Calculated properties

SrTiO3 in R-3 by PBEsol+DMFT -> calculated bandgap energy 4.90 eV; vs measured: SrTiO3 (perovskite): band gap = 3.2 eV (n-type anode, band-gap light photon energy)
Mo2Ag2Cu in I4mm by vdW-DF-cx -> calculated bandgap energy 0.00 eV
AgGa4AlS8 in P-42m by HSE06 -> calculated bandgap energy 2.35 eV
Ca3MgC6 in Pm by PBEsol -> calculated bandgap energy 1.12 eV
TaNb3Se2 in P4mm, -3% biaxial strain in the (001) plane by TPSS -> calculated bandgap energy 0.00 eV
AlN in R3m by mTASK -> calculated bandgap energy 5.49 eV; vs measured: AlN (phase not stated): band gap = 6.0 eV (gate dielectric)
Ag2CdSnS4 in Pm, +4.5% uniaxial strain along [100] by GAM (remark: doubtful: the gap is so narrow that the bands may be crossed or inverted) -> calculated bandgap energy 0.14 eV
Au3SnBi2 in I4/mmm by optB88-vdW -> calculated bandgap energy 0.00 eV
NiAl4Si in P4/mmm by r²SCAN -> calculated bandgap energy 0.00 eV
FeNbF6 in Fm-3m, +1% biaxial strain in the (001) plane by MVS -> calculated bandgap energy 0.00 eV
TlSe-type InGaTe2 in I4/mcm by HSE06 -> calculated bandgap energy 0.20 eV
AlTaO4 in Cmmm by AM05 -> calculated bandgap energy 1.85 eV